Calculated properties

Within B3LYP-D4/C-PCM, TS1 for In-N cleavage of In(NH2)2(NH3)-NHIn(NH2)2(NH3) (InN cluster model) by aqueous F⁻ (3 further explicit waters, etchant at 1 mol/L, a path on which the metal first binds the new group; at this point: In-F forms) is found to have an indium–nitrogen separation along the bond to the leaving group of 2.277 angstrom, an absolute value of the imaginary frequency of 82 cm-1, a forming In–F bond distance of 2.853 angstrom and an angle between the forming bond and the leaving-group bond of 93 degrees.
Within B3LYP-D4/C-PCM, the transition state in the aqueous cleavage of the In-N bond of In(OH)2(H2O)-NHIn(OH)2(H2O) (a cluster model of InN) by OH⁻ (3 further explicit waters, etchant at 1 mol/L, hydrolysis; at this point: In-N breaks and H transfer) is found to have an indium–nitrogen separation along the bond to the leaving group of 2.900 angstrom and an absolute value of the imaginary frequency of 163 cm-1.